First-principles data

With DFT-r2SCAN, we obtain for the (11-20) surface of Li2ZrF6 (P-31m) (7.5 Å film) a theoretical min. direct gap of 4.891 eV.
Calculations on a (100) slab of Tl5Br4I (C2/m) (13.5 Å film) with DFT-r2SCAN yield a theoretical min. direct gap of 2.760 eV.
With HISS, we obtain for Cu2TlCsCl4 (I222) a theoretical min. direct gap of 4.906 eV.
Calculations on a (010) slab of CdPb2S2Se (P1) (8.4 Å film) with DFT-HSE06 yield a theoretical min. direct gap of 1.855 eV.
Calculations on SnGaBaH (P3m1) with DFT-r2SCAN yield a theoretical min. direct gap of 0.550 eV.
Calculations on the (010) surface of CsNa2H2F (Immm) (6.9 Å film) with DFT-HSE06 yield a theoretical min. direct gap of 4.054 eV.
With HSEsol, we obtain for a freestanding sheet of TiP2S6 (R3) (2 layers) a theoretical min. direct gap of 2.302 eV.
Calculations on a (100) slab of ZnHg2Te3 (I-4m2) (9.0 Å film) with DFT-HSE06 yield a theoretical min. direct gap of 1.512 eV.
Calculations on LiPoO2Br (P2_1/m) with HSEsol yield a theoretical min. direct gap of 4.325 eV.
Calculations on a (11-20) slab of Ge3Si2C (P3m1) (3.7 Å film) with DFT-PBEsol yield a theoretical min. direct gap of 0.782 eV.
With DFT-HSE06, we obtain for a (110) slab of HgCdTe2 (I-42d) (6.9 Å film) a theoretical min. direct gap of 1.776 eV.
Calculations on the (10-10) surface of In2Ga4As3Sb3 (P31m) (19.1 Å film) with DFT-HSE06 yield a theoretical min. direct gap of 0.868 eV.
With TASK, we obtain for a (11-20) slab of Cd2KCsSb2 (P-3m1) (7.2 Å film) a theoretical min. direct gap of 1.479 eV.
With HISS, we obtain for a (010) slab of Na3Sr2CaSb2Bi (Amm2) (7.0 Å film) a theoretical min. direct gap of 0.759 eV.
Calculations on lithium monoarsenide (P2_1/c) with DFT-HSE06 yield a theoretical min. direct gap of 1.159 eV.
As measured, bulk ZnSe (F-43m) has a band gap of 2.71 eV (298 K). Calculations on the (11-20) surface of ZnSe (R3m) (6.0 Å film) with DFT-HSE06 yield a theoretical min. direct gap of 3.163 eV.
With HISS, we obtain for MoSeTe (Imm2) a theoretical min. direct gap of 1.503 eV.
Calculations on a (010) slab of AuKSe (Cmcm) (12.2 Å film) with DFT-HSE06 yield a theoretical min. direct gap of 2.797 eV.
Calculations on a (001) slab of strontium tellurate (P2/c) (10.6 Å film) with TPSS yield a theoretical min. direct gap of 2.448 eV.
With DFT-HSE06, we obtain for the (100) surface of La2OSe2 (Cmc21) (4.2 Å film) a theoretical min. direct gap of 3.703 eV.
Calculations on a (110) slab of Bi2Pt2HfMg (I-42d) (4.6 Å film) with DFT-HSE06 yield a theoretical min. direct gap of 0.467 eV.
Calculations on a (100) slab of SnGe3 (C2) (16.7 Å film, hydrogen-capped) with HISS yield a theoretical min. direct gap of 1.311 eV.
With r2SCAN+rVV10, we obtain for a (001) slab of ScSe2 (C2/m) (15.7 Å film) a theoretical min. direct gap of 1.348 eV.
With HISS, we obtain for a (110) slab of RhNaRb2F6 (Fm-3m) (6.0 Å film) a theoretical min. direct gap of 5.638 eV.
With HSE12s, we obtain for a (100) slab of YBa2O3F (P4/nmm) (8.7 Å film) a theoretical min. direct gap of 3.926 eV.
When bulk BaO (NaCl type, Fm-3m) is measured, the smallest direct gap is 3.98 eV (single crystal, 2 K, direct gap at X point). With DFT-HSE06, we obtain for a (10-10) slab of baria (P6_3/mmc) (11.7 Å film) a theoretical min. direct gap of 2.764 eV.
Calculations on a (010) slab of BiSO3F (P2_1/m) (3.5 Å film) with HSE12+SOC yield a theoretical min. direct gap of 3.158 eV.
With DFT-PBEsol, we obtain for a (010) slab of CdCa2Sb2 (Cmc2_1) (8.6 Å film) a theoretical min. direct gap of 0.316 eV.
With MS0, we obtain for In5PAs4 (Imm2) (remark: doubtful: the gap is so narrow that the bands may be crossed or inverted) a theoretical min. direct gap of 0.120 eV.
Calculations on InAlS3 (C2/m) with r2SCAN+D3(BJ)-ATM yield a theoretical min. direct gap of 1.984 eV.
With DFT-HSE06, we obtain for the (001) surface of YBiO4 (P2/c) (5.4 Å film) a theoretical min. direct gap of 3.285 eV.
With DFT-PBEsol, we obtain for a (010) slab of ZnCu2SiO4 (C2/m) (5.6 Å film) a theoretical min. direct gap of 1.329 eV.